First-principles data

Sb<sub>21</sub>Se<sub>60</sub>Te<sub>19</sub> glass by r²SCAN with HSE06's shift => computed E<sub>g</sub> (Tauc) 1.251 eV, RI at 1550 nm 3.186
As<sub>11</sub>Ge<sub>49</sub>Te<sub>40</sub> glass by r²SCAN with HSE06's shift (remark: a learned potential made the glass; this method failed a lab check: Tauc gap, between like materials) => computed E<sub>g</sub> (Tauc) 0.344 eV
Si<sub>0.5</sub>Y<sub>0.29</sub>La<sub>0.21</sub>O<sub>1.75</sub> glass by r²SCAN+U with HSE06's shift (remark: a learned potential made the glass) => computed E<sub>g</sub> (Tauc) 6.261 eV, RI at 633 nm 1.778
In<sub>9</sub>Se<sub>91</sub> glass by r²SCAN with HSE06's shift => computed E<sub>g</sub> (Tauc) 1.446 eV, RI at 1550 nm 2.680
amorphous Si56B20La14Y10 oxide by r²SCAN+U with HSE06's shift (remark: a learned potential made the glass) => computed E<sub>g</sub> (Tauc) 6.538 eV, RI at 633 nm 1.640
Ga<sub>10</sub>Sb<sub>28</sub>Te<sub>62</sub> glass by r²SCAN with HSE06's shift (remark: a learned potential made the glass; this method failed a lab check: Tauc gap, between like materials) => computed E<sub>g</sub> (Tauc) 0.762 eV
amorphous Si73La12Al10B5 oxide by r²SCAN+U with HSE06's shift (remark: a learned potential made the glass) => computed E<sub>g</sub> (Tauc) 6.557 eV, RI at 633 nm 1.550
amorphous Ga10Te55S35 by r²SCAN with HSE06's shift => computed E<sub>g</sub> (Tauc) 0.778 eV, RI at 1550 nm 3.631